formula	symmetry	case	theory	remark	result	measured
Co3FeNi3Pt	P-4m2	-	DFT-PBE	-	heat of formation -0.04 eV/atom	-
lanthanum aluminate	I4/mcm	-	vdW-DF	-	heat of formation -3.54 eV/atom	La2Al2O6 (R-3c): formation enthalpy = -3588 kJ/mol (298 K)
ordered Ge0.25Si0.75O2	P-4	uniaxially strained by +2% along [100]	PW91	-	computed band gap 5.54 eV	-
Nb2O9Sr3Ti	P-3m1	uniaxially strained by +1.5% along [0001]	MACE-MPA-0 (machine-learned potential)	-	energy relative to the unstrained structure 1.674 meV atom⁻¹; uniaxial tensile stress (negative in compression) 2.726 GPa	-
GeHfO8Ta2	Pmm2	-	r2SCAN+rVV10	-	volume 11.5 Å3/atom	-
Cs2I9Pb3Rb	P-3m1	-	revPBE	doubtful: it includes the strain energy of another functional's geometry	heat of formation -1.06 eV/atom	-
CaHf2O6Sr	I-42m	-	DFT (r2SCAN)	-	heat of formation -3.62 eV/atom	-
ordered Cd0.5Zn0.5O	R3m	-	DFT-PBE	-	volume 14.6 Å3/atom	-
O5Sn4	I4/m	-	r2SCAN+rVV10	doubtful: it includes the strain energy of another functional's geometry	heat of formation -1.13 eV/atom	-
Rh3Cu4Al5	Cmm2	-	PET-OMat-S (machine-learned potential)	without LO-TO splitting	top zone-centre optical mode 378 cm⁻¹	-
Fe3Co5	Pm	-	DFT (r2SCAN)	-	near-Fermi-level density of states (DOS, window half-width ≈ 0.2 eV) 0.581 states/eV per atom; near-EF spin polarization -56.27 %; largest single-site spin moment (m_max) 2.820 Bohr magnetons	-
MgGeNP	P3m1	+1% uniaxial strain along [11-20]	DFT-PBEsol	without LO-TO splitting	top zone-centre optical mode 702 cm⁻¹	-
Mg2Zn3Se2Te3	R3m	-	DFT-PBE	-	bulk modulus B 43 GPa	-
HNaO7P2Zn	P-1	under uniaxial strain of +3% in the [100] direction, other dimensions fixed	DFT-PBE	-	computed band gap 4.36 eV	-
CdMnTe2	Pmmm	-	DFT-PBE	doubtful	near-Fermi-level density of states (DOS, window half-width ≈ 0.4 eV) 0.219 states/eV per atom	-
LuO8Ta2Y	C2	-	HSE06@PBE	-	computed direct gap Eg,dir 6.096 eV	-